Calculated properties

rhombohedral Li1 O7 V6 (space group R-3), double counting: following, kelvin: 600 | r2SCAN+DMFT at 600 K, paramagnetic | paramagnet's gap by DMFT: 0.0 eV | paramagnet's largest lasting local moment along one axis by DMFT: 2.63 μB | largest instantaneous local moment along one axis by DMFT: 2.77 μB